We ran transition-state theory on optB88-vdW//r2SCAN+rVV10 (no better than guessing on published processes) on the initial uptake of dicarbonyl(cyclopentadienyl)(ethyl)ruthenium with no inhibitor on amorphous Si3N4 film surface (4.3 NH2/nm² and 4.3 NH/nm²) against amorphous SiO2 film surface (4.1 OH/nm²) (precursor at 10 Pa) (remark: r2SCAN+rVV10 missed its lab check on sticking probabilities; first steps on ideal surfaces, not a film's selectivity; one patch of a glass that a learned potential made; the limits are for a further step that takes 1 s or no time; the slab has a lower form; this approach missed its lab check on selectivity; uptake on SiO2 is rough) and found that its lower limit of log10 of the uptake rate on Si3N4 over that on SiO2 (250 °C) is -7.9, its lower limit of log10 of the uptake rate on Si3N4 over that on SiO2 (350 °C) is -6.7, its upper limit of log10 of the uptake rate on Si3N4 over that on SiO2 (250 °C) is -6.1 and its upper limit of log10 of the uptake rate on Si3N4 over that on SiO2 (350 °C) is -5.4.